First-principles data

We ran PBE on AgLiB<sub>2</sub>Si<sub>2</sub> (#164) and found that its theoretical band gap is 0.00 eV. We ran MACE-MPA-0 (machine-learned potential) on GaAuSe<sub>2</sub> (#156) and found that its shear modulus (Hill average) is 7.47 GPa, its Young's modulus (Hill average) is 21.26 GPa, its elastic constant C11 is 49.61 GPa, its elastic constant C12 is 36.82 GPa, its elastic constant C13 is 43.18 GPa and its elastic constant C33 is 84.10 GPa.